Calculated properties

HSE06 run on wurtzite gallium nitride, (B_Ga + Mn_Ga) complex, charge +2, spin 1, about Cs symmetry, nucleus: Mn with 4 N at 1.69 to 1.85 Å, part of the defect and with the most spin (remark: transition-metal guests' couplings missed their lab check; the orbital term is left out, and may be large) finished: ⁵⁵Mn A-tensor principal component (smallest in magnitude) = -27.2 MHz, intermediate-magnitude principal value of the ⁵⁵Mn hyperfine tensor = -65.0 MHz, ⁵⁵Mn principal hyperfine coupling constant (largest in magnitude) = -138 MHz, contact hyperfine coupling of manganese-55 arising from core spin polarization = -265 MHz